V2H (I41/amd): calculated and measured properties

Lattice constant a
- calculated, PBE: 5.881 Å
- calculated, r2SCAN: 5.853 Å
- calculated, PBEsol: 5.811 Å
- experiment: 6.035 Å (β1, tetragonal, neutron diffraction)
- experiment: 6.001 Å (β1, tetragonal)

Lattice constant c
- calculated, PBE: 6.694 Å
- calculated, PBEsol: 6.614 Å
- calculated, r2SCAN: 6.668 Å
- experiment: 6.619 Å (β1, tetragonal)